DFT results

rutile TiO2–HfO2 with (001) superlattice ordering, 2 and 2 cation planes in turn, stress-free, space group I-4 | PBEsol (remark: not checked against measurements; functionals give different space groups) | minimum Γ-point optical phonon wavenumber (24-atom cell, without LO/TO splitting) 51 cm-1 | highest Γ-point optical phonon frequency (24-atom cell, without LO-TO splitting) 801 cm-1
Y in place of Hf paired with a vacancy of O at the 180° domain wall on (010) in polar orthorhombic (Pca21) HfO2, with the tetragonal pattern reversed and the polar layers in register, which is locally Pbca, charge +1, defect at (0, 0, 0) and (-0.25, -0.25, 0.25) of the non-polar parent's cell, 3-fold O site, one defect per 53 Å² of wall, wall moving with oxygen crossing the cation plane | PBEsol on r2SCAN+rVV10 geometries (remark: not checked against measurements) | energy barrier for moving the defect-free domain wall over the same wall area 0.806 eV
the gas-phase reaction Ir(C5Me5)(C2H4)2 + H2 → IrH(C2H4)2 + C5Me5H | ωB97M-V//PBE0-D3(BJ) (remark: not checked against measurements) | reaction enthalpy at 298 K 214.0 kJ/mol | ΔG_r at 298 K and 1 bar 189 kJ/mol | ΔG_r at 500 K and 1 bar 172 kJ/mol | ΔG_r at 700 K and 1 bar 156 kJ/mol
SiH(NMe2)3 adsorbed on amorphous Al2O3 with 7.2 OH per nm², coverage 0.90 per nm², intact | RPBE-D3//r2SCAN+rVV10 (remark: not checked against measurements; one small patch, and a learned potential made the glass; the surface is metastable, as it has a lower form) | E_ad (negative values indicate attraction to the surface) -1.39 eV